| compound | space group | system | theory | result |
|---|---|---|---|---|
| hexagonal indium manganite | #185 | 600 K | r2SCAN+U | lattice thermal conductivity 3.1 W/(m K); isotopically pure lattice thermal conductivity 3.1 W/(m K); lattice thermal conductivity in 100 nm grains 2.5 W/(m K); lattice thermal diffusivity 0.91 mm²/s; isochoric heat capacity 3.34 MJ/(m³ K); heat capacity weighted anharmonic linewidth percent of frequency 6.5 |
| tetragonal Pd$_{2}$AgZn | #123 | - | r²SCAN | resistivity rise at 300 K 0.35 % per K; resistivity at 77 K 0.50 μΩ cm; resistivity of 8nm wire along best of three axes at 300 K 20 μΩ cm; current weighted mean free path at 300 K 47 nm; Drude lifetime at 300 K 40 fs; electronic thermal conductivity by Wiedemann Franz at 300 K 260 W/(m K) |